Crystal	Symmetry	Case	Theory	Remark	Result
alpha-alumina	R-3c, rhombohedral	Ge atom occupying an Al lattice site complexed with an Al-site vacancy, charge -1, spin 1/2, about C1 symmetry, nucleus: Ge with 6 O at 1.84 to 1.95 Å, part of the defect, 7.94 Å from the atom with the most spin	DD-PBE0 on HSE06 geometries	the isotropic part lacks core polarization	isotropic ⁷³Ge hyperfine coupling a 0.11 MHz; axial ⁷³Ge hyperfine coupling b (A∥ = a + 2b) -0.02 MHz
reaction Rh(MeCp)* → Rh(cyclo[C(CH2)CHCHCHCH])* + H* on Rh(211) precovered with 5.6 O per nm²	-	slab cell with a surface area of 1.07 nm²	harmonic transition-state theory on r2SCAN+rVV10//rev-vdW-DF2	the same calculation in rev-vdW-DF2 missed its lab check on clean surfaces' barriers; the search may have missed a lower arrangement of the layer; the slab's lower magnetic state isn't used	log10 of the forward rate constant in s⁻¹ (200 °C) 5.1; log10 of the forward rate constant in s⁻¹ (300 °C) 6.4; log10 of the forward rate constant in s⁻¹ (400 °C) 7.2; log10 of the backward rate constant in s⁻¹ (300 °C, per site at unit coverages) 3.9
CH3N(CH3)CH2CH2NCH2 adsorbate on Ni2Al3(10-11), Al-terminated	-	-	rev-vdW-DF2	-	shortest bond from adsorbate C to surface Al 2.10 Å; shortest bond from adsorbate N to surface Al 1.98 Å; longest C-N bond length within the adsorbate 1.51 Å; C-C bond length within the adsorbate 1.54 Å
t-phase HfO2 (space group P42/nmc) with 9.38 cation% Sc and 9.38 cation% P	-	cell and ions relaxed to zero stress, single Hf26Sc3P3O64 SQS cell	r2SCAN+rVV10	this method missed its lab check; the tetragonal cell is distorted, and is tetragonal only on average	energy relative to the polar Pca21 phase -128.3 meV per formula unit
single interstitial Zr atom in a-Ru70Ta30	-	initially placed in the largest voids and relaxed, averaged over sites	DFT (r2SCAN)	a learned potential made the glass	Bader charge of Zr (at rest) 1.47 e; Bader volume of Zr (at rest) 12.8 Å³; magnetic moment of Zr (at rest) 0 μB; distance from Zr to its nearest atom (at rest) 2.57 Å
reactant complex of the gas-phase ligand exchange AlH(C2H5)2 + AlH3 → AlH2(C2H5) + AlH2(C2H5)	-	S = 0	ωB97X-D3(BJ)	-	Al-C distance (bond that the reaction breaks) 1.95 Å; Al-C Mayer bond order (bond that the reaction breaks) 1.05; Al-H distance (bond that the reaction breaks) 1.72 Å; Al-H Mayer bond order (bond that the reaction breaks) 0.50; Al-H distance (bond that the reaction forms) 1.76 Å; Al-H Mayer bond order (bond that the reaction forms) 0.44
HfZrO4	Pc	Al on Hf's site next to C on O's site, polar orthorhombic phase, Hf and Zr in alternate (001) planes, charge 0, spin 1/2, on the O site with 2 Hf and 1 Zr at a mean 2.11 Å, about C1 symmetry, nucleus: Al with 3 O at 1.77 to 1.85 Å and 1 C at 1.93 Å, part of the defect, 1.93 Å from the atom with the most spin	PBEsol on HSE06 geometries	-	quadrupole coupling eQVzz/h of ²⁷Al -18.3 MHz; net spin on the atom (in its Voronoi cell) 0.013 electrons
cadmium sulfide (CdS)	P6_3mc, hexagonal	wurtzite-type, stretched along [0001] with transverse and shear stresses relaxed to zero	DFT (PBEsol)	the same calculation in r2SCAN missed its lab check	ideal tensile strength (first peak of the true stress) 11.0 GPa
a-In-Ga-O (cation ratio In:Ga = 2:1)	-	In atom (with a share of the trapped electrons; neighbours O at 2.10, 2.24 and 2.28 Å; nearest metal Ga at 2.63 Å; 2.55 Å from the defect) at interstitial H (charge -1; as a hydroxyl; nearest metals In at 2.6 Å, In at 2.6 Å, In at 2.6 Å, Ga at 2.8 Å and In at 2.9 Å)	HSE06 ΔSCF on r2SCAN geometries	not checked against measurements; a learned potential made the glass; it may ionize in a larger cell; metals trap two of the electrons, and in HSE06 such forms are almost never as stable as charge +1; without the cell's charged background, about 0.2 eV higher per unit of positive charge	core-level In 3d binding-energy shift (relative to its element's mean in the defect-free film) -0.28 eV
Rh(acac)3 adsorbed on Al/Rh-terminated RhAl(110)	-	acac: acetylacetonate	rev-vdW-DF2	-	shortest bond from adsorbate O to surface Rh 2.25 Å
a-Ga-Zn-O (cation ratio Ga:Zn = 5:1)	-	O atom (bonded to 2 Ga and 1 Zn; 3.75 Å from the defect) at an O vacancy holding one H (charge -1; as H on metal; the missing O was bonded to 3 Ga; nearest metals Ga at 1.6 Å, Ga at 1.7 Å, Ga at 2.1 Å, Ga at 3.2 Å and Ga at 3.6 Å)	DFT (r2SCAN)	such values missed their lab check; a learned potential made the glass; metals trap two of the electrons	quadrupole coupling C_Q of ¹⁷O 4.48 MHz; field-gradient asymmetry η 0.31
monoclinic gallium oxide	-	Si atom occupying a Ga lattice site complexed with a Zn atom occupying a Ga lattice site, charge +1, at a 4-fold site of Ga, C1 symmetry, local vibrational mode: the highest of 4, mainly a stretch of O-Si	RPBE at r2SCAN's lattice	its lab check passed, but had no case like this	harmonic wavenumber 909 cm-1
gaseous Ni(CO)2(py)	-	name: dicarbonyl(pyridine)nickel	G0W0@ωB97X-D3(BJ)//ωB97X-D3(BJ)	not checked against measurements	binding energy of occupied level 1 (counted from the highest, with levels of like energy grouped) 6.9 eV; binding energy of occupied level 2 (counted from the highest, with levels of like energy grouped) 7.1 eV; binding energy of occupied level 3 (counted from the highest, with levels of like energy grouped) 7.2 eV; binding energy of occupied level 4 (counted from the highest, with levels of like energy grouped) 7.5 eV; binding energy of occupied level 5 (counted from the highest, with levels of like energy grouped) 10.4 eV; binding energy of occupied level 6 (counted from the highest, with levels of like energy grouped) 11.3 eV
a-In2O3	-	one He atom	transition-state theory on PBE0-D3(BJ) on r2SCAN+rVV10 geometries	not checked against measurements; a learned potential made the glass; uncertain by an order of magnitude or more; a real film may be far more permeable; in some cells a lower path may be missing	log10 of the permeability in mol/(m s Pa) (dilute gas, 25 °C, median over 5 cells) -44.8; log10 of the permeability in mol/(m s Pa) (dilute gas, 200 °C, median over 5 cells) -33.3; log10 of the permeability in mol/(m s Pa) (dilute gas, 400 °C, median over 5 cells) -27.4
splitting of surface-bound SiHCl3 into adsorbed SiHCl2 and one chlorine adatom on the silicon-terminated (112) face of tetragonal MoSi2 precovered with 5.6 iodine atoms per square nanometer	-	slab cell with a surface area of 1.24 nm²	rev-vdW-DF2	not checked against measurements; the surface itself rearranges; the layer rearranges into a higher form than its reference, and a lower one may exist; the search may have missed a lower arrangement of the layer	reaction energy (each species adsorbed separately) 0.51 eV
amorphous In-Ga-Zn oxide (In:Ga:Zn = 1:1:2)	-	O atom (bonded to 1 In, 1 Ga and 2 Zn; to 1 In and 3 Zn without the defect; 2.39 Å from the defect) at an O vacancy (charge 0; the missing O was bonded to 2 In and 1 Ga; nearest metals Ga at 1.5 Å, In at 1.7 Å, In at 2.2 Å, Ga at 3.3 Å and Ga at 3.5 Å)	DFT (r2SCAN)	not checked against measurements; a learned potential made the glass; with the core hole its sign may differ	initial-state O 1s binding-energy shift (relative to its element's mean in the defect-free film) 0.15 eV; initial-state O 1s binding-energy shift (relative to the same atom without the defect) -0.05 eV
amorphous In-Ga-Zn oxide (In:Ga:Zn = 2:1:2)	-	O atom (bonded to 1 In, 1 Ga and 2 Zn; 3.93 Å from the defect) at interstitial H (charge +1; as a hydroxyl; nearest metals Zn at 2.5 Å, Ga at 2.5 Å, Zn at 2.5 Å, In at 2.7 Å and In at 2.7 Å)	HSE06 on r2SCAN geometries	such values missed their lab check; a learned potential made the glass; includes a lasting rearrangement of the glass	quadrupole coupling C_Q of ¹⁷O 3.25 MHz
a-In-Zn-O (cation ratio In:Zn = 2:1)	-	O atom (bonded to 4 In; to 3 In without the defect; 2.64 Å from the defect) at an O vacancy (charge +2; the missing O was bonded to 3 In; nearest metals In at 2.3 Å, In at 2.3 Å, In at 2.4 Å, Zn at 3.1 Å and In at 3.6 Å)	DFT (r2SCAN)	such values missed their lab check; a learned potential made the glass	quadrupole coupling C_Q of ¹⁷O 3.06 MHz; field-gradient asymmetry η 0.51
scandium trialuminide (Al3Sc)	Pm-3m, cubic	randomly distributed substitutional Ar on Sc sites, c = 5.8/100 per lattice site, or 23% relative to Sc sites only	r2SCAN on PBEsol geometries	many defects may have changed form on relaxing	rough share of the projected density of states at the Fermi level (on Sc) 61 %; rough share of the projected density of states at the Fermi level (on Al) 36 %; rough share of the projected density of states at the Fermi level (on Ar) 2 %
anatase TiO2 (I41/amd) with Cl on 0.781% of the O sites (4.6×10²⁰ cm⁻³)	-	periodic array of neutral dopants, at the undoped r2SCAN lattice, site symmetry m, no spin-orbit coupling	DFT (r2SCAN)	the same calculation in HSE06 missed its lab check; another form is close in energy, and other methods may prefer it	calculated change in the band gap on doping (between the host-like band edges) 0.052 eV
rhodium silicide (RhSi)	Pnma, orthorhombic	Sc atom occupying a Rh lattice site	PBEsol on r2SCAN geometries	not checked against measurements	solution energy (against bulk Sc and bulk Rh) 1.25 eV
a-In-Ga-O (cation ratio In:Ga = 3:1)	-	O atom (bonded to 3 In and 1 Ga at 2.02 to 2.60 Å), quenched sample no. 7, free of defects	r2SCAN with semicore states	such values missed their lab check; a learned potential made the glass	quadrupole coupling C_Q of ¹⁷O 3.46 MHz
the reaction SiH3N(CH3)2* → SiH2N(CH3)2* + H* on Si/Ti-terminated Ti5Si3(0001)	-	-	RPBE//rev-vdW-DF2	the program warned about an electronic state; it probably has a faster way to split	activation barrier from the adsorbed reactant 0.40 eV; energy of the transition state relative to the gas-phase reactant -1.39 eV
SiC (polytype 4H, P63mc) with 7.6×10²⁰ cm⁻³ of Pb impurities at 1.56% occupancy of the C sublattice	-	periodic supercell, dopant charge state q = 0, h site next to 4 Si, undoped r2SCAN cell parameters, site point group 3m, SOC not included	DFT (r2SCAN)	the same calculation in HSE06 missed its lab check; another form is close in energy, and other methods may prefer it; other states lie between the host-like edges	calculated change in the band gap on doping (between the host-like band edges) 0.107 eV
α-cristobalite SiO2(101) with 4.9 Si-H per nm²	-	etch step (*O)3SiH + HF(g) + H2O(g) → (*O)2SiHF + *OH + H2O(g) (HF breaking the Si-O back bond, with H2O as the proton's relay), 1.63 nm² cell	HSE06-D3(BJ)//r2SCAN+rVV10	r2SCAN+rVV10 missed its lab check on barriers	activation barrier (from the adsorbed state) 0.95 eV; transition-state energy (relative to the separated reactants) 0.19 eV; reverse barrier (from the adsorbed products) 0.54 eV
bare wurtzite ZnO(10-10)	-	etch step Cl2(g) → Cl (on 1 O and 1 Zn) + Cl (on 2 Zn), with the surface's Zn-O formed, and Zn-O parted (Cl2 breaking its Cl-Cl bond), 1.34 nm² cell	transition-state theory on HSE06-D3(BJ)//r2SCAN+rVV10	not checked against measurements; a lower path may exist	log10 of the rate constant of crossing the barrier in s⁻¹ (from the adsorbed state, 25 °C) 11.8
monoclinic HfO2(001) after fluorination, with 7.6 F atoms/nm² in bridge sites	-	Zr atom (bonded to 4 Cl, and to O and F of the surface) of intact adsorbed ZrCl4, adsorbate coverage of 0.95 per nm²	PBEsol ΔSCF on r2SCAN+rVV10 geometries	not checked against measurements; one of several forms of this termination; the surface is metastable, as it has a lower form; less sure for a transition metal in a compound	core-level Zr 3d5/2 binding-energy shift (relative to Zr bonded to 4 Cl in gaseous ZrCl4) -1.16 eV
adsorbed Si3H8 on Me-amd-precovered (3.2 nm⁻²) Co/Si-terminated CoSi(100)	-	1.56 nm² cell, Me-amd: N,N'-dimethylacetamidinate	optB88-vdW//rev-vdW-DF2	the same calculation in rev-vdW-DF2 missed its lab check on clean surfaces; it may split as it lands; the layer has a lower arrangement that the search missed	adsorption energy (negative if bound) -0.87 eV
gaseous AgC10H19N2 in the saturated vapor over solid Ag2(C10H19N2)2 (C10H19N2 has SMILES CC(C)(C)N=C1CCC(C)(C)[N-]1)	-	molecular crystal, space group P21/c, 2 formula units per primitive cell	PBE0-D4//rev-vdW-DF2	the same calculation in rev-vdW-DF2 missed its lab check on differences between like compounds; melting and decomposition are ignored; this method overstates metal-organics' vapor pressures, on average over tenfold; a very soft mode may overstate the entropy and pressure	mole fraction (at the temperature where the vapor pressure is 1 Torr) 2.1e-12
H-terminated Ge(110) (one H per surface Ge atom)	-	etch step (*Ge)(*GeH)2Ge(OH) + HF(g) → (*GeH)2GeF(OH) + *GeH (HF breaking the Ge-Ge back bond), A_cell = 1.36 nm²	HSE06-D3(BJ)//r2SCAN+rVV10 with a ωB97M-V cluster correction	r2SCAN+rVV10 missed its lab check on barriers	activation barrier (from the adsorbed state) 2.04 eV; transition-state energy (relative to the separated reactants) 1.53 eV; reverse barrier 1.54 eV
amorphous In-Ga-Zn oxide (In:Ga:Zn = 2:3:1)	-	O atom (bonded to 1 In and 2 Ga; 3.24 Å from the defect) at an O vacancy (charge 0; the missing O was bonded to 1 In, 1 Ga and 1 Zn; nearest metals In at 1.8 Å, Ga at 2.0 Å, Zn at 2.2 Å, In at 3.3 Å and In at 3.5 Å)	DFT (r2SCAN)	such values missed their lab check; a learned potential made the glass; includes a lasting rearrangement of the glass	quadrupole coupling C_Q of ¹⁷O 5.25 MHz; field-gradient asymmetry η 0.04
rutile-type TiO2 with 1 Be and 1 W substituted on the Ti sublattice per 16-formula-unit cell	-	energetically most favorable arrangement found, stress-free (P1), referred to the ideal rutile cell with a ≤ b	PBEsol on r2SCAN+rVV10 geometries	this method missed its lab check; the rutile cell is partly reconstructed; the rutile cell can't hold a distortion that may lower it	optical permittivity along a 6.79; optical permittivity along b 6.88; optical permittivity along c 7.81